| crystal | symmetry | functional | remark | result |
|---|---|---|---|---|
| FrGa3 | I-4m2 | HSE06 hybrid DFT | - | calculated E_g 0.37 eV |
| InGa3Sn3 | P63/m | r2SCAN meta-GGA | - | plasma frequency ω_p 7.05 eV; root-mean-square Fermi velocity 9.85 ×10⁵ m/s; figure of merit ρ_0λ 10.3 ×10⁻¹⁶ Ω m²; smallest intraband plasma frequency 6.24 eV; maximum plasma frequency 8.45 eV; resistivity scaling figure of merit ρλ for the best axis 7.64 ×10⁻¹⁶ Ω m² |
| Co5Mn3O16 | Cm | r2SCAN+U | - | B_0 156 GPa |
| Li2NdPmSe4 | P2/m | r2SCAN shifted to the HSE06 gap | 4f levels left out | calculated excess of the optical onset over the energy gap 0.95 eV; direct-transition absorption onset at α = 10 × 10⁴ cm⁻¹ 3.17 eV; optical absorption coefficient for vertical transitions at a wavelength of 589 nm 0.00 per μm; ideal solar conversion efficiency of a 0.5 micron thick PV cell without phonon-assisted absorption 2.5 % |
| Cl4Cu2Hg | P-42m | r2SCAN meta-GGA | - | closest Cu–Cl contact distance 2.31 Å; closest Hg–Cl contact distance 2.56 Å |
| N2SbTi4Zn | P-6m2 | r2SCAN meta-GGA | - | absolute value of the nuclear quadrupole coupling constant of antimony 280 MHz; position of the highest-frequency peak in the antimony NQR spectrum 84.0 MHz; main component V_zz of the EFG tensor at N -0.19 ×10²¹ V/m²; EFG asymmetry parameter η at the N site 0.00; absolute value of the nuclear quadrupole coupling constant of nitrogen 0.094 MHz; position of the highest-frequency peak in the nitrogen NQR spectrum 0.070 MHz |
| AuBa2GaN | P21/m | r2SCAN+rVV10 | - | abs. cross section per particle volume (small sphere in water, 400–700 nm) 20 μm²/μm³; abs. cross section per particle volume (small sphere in water, 700–1350 nm) 12 μm²/μm³ |
| C7H10FO7PS | P-1 | r2SCAN+rVV10 | - | average Bader volume per C atom 10.4 Å3; average Bader volume per H atom 3.6 Å3; average Bader volume per P atom 3.5 Å3; average Bader volume per O atom 17.3 Å3; average Bader volume per S atom 5.2 Å3; average Bader volume per F atom 15.4 Å3 |
| Ac2CeRb3S6 | C2/m | HSE06 hybrid DFT | - | calculated direct band gap 3.24 eV |
| ordered Ta0.2Nb0.8Mo | P4/mmm | r2SCAN meta-GGA | - | (ρλ)_max (worst transport axis) 8.12 ×10⁻¹⁶ Ω m² |
| Cu2LaMgSi2 | P-3m1 | r2SCAN meta-GGA | - | CIELAB lightness L* 73; CIELAB a* 1; CIELAB yellow-blue coordinate b* -2; C* value in CIELAB color space 2 |
| AgPd5Y3 | P63/mcm | r2SCAN meta-GGA | - | Y 4d contribution to N(E_F) in states per eV per Y atom 0.59; Pd 4d contribution to N(E_F) in states per eV per Pd atom 0.14; Ag 4d contribution to N(E_F) in states per eV per Ag atom 0.077 |
| Ir2La3Mg3Pd | P-62m | r2SCAN meta-GGA | - | ΔE_f -0.67 eV atom⁻¹ |
| Fe23O25 | P-1 | r2SCAN+U | - | volume per atom 10.3 Å³ per atom |
| Ca3La2Sn4 | P21/c | r2SCAN meta-GGA | - | ΔE_f -0.89 eV atom⁻¹ |
| GaSb6Zr10 | P-31m | r2SCAN meta-GGA | - | average Bader volume per Zr atom 17.0 Å3; average Bader volume per Ga atom 23.2 Å3; average Bader volume per Sb atom 29.6 Å3 |